Simulation summary

| compound | case | functional | remark | Bader charge of the reacting W atom at the transition state [e] | Bader charge of the reacting C atom at the transition state [e] | Bader charge of the reacting H atom at the transition state [e] |
|---|---|---|---|---|---|---|
| W(110) (clean surface) | reaction Hf(MeCp)2Me(OMe) → C14H19HfO* + H* (by C-H scission; Hf(MeCp)2Me(OMe) = methoxo(methyl)bis(methylcyclopentadienyl)hafnium) at a full inhibitor layer of (dimethylamino)trimethylsilane (bound by SiMe3(NMe2) → SiC5H14N* + ½ H2; 2.0 per nm²), surface cell area 1.48 nm² | r2SCAN+rVV10 | the inhibitors move aside, over an unknown barrier | 0.37 | -0.59 | -0.15 |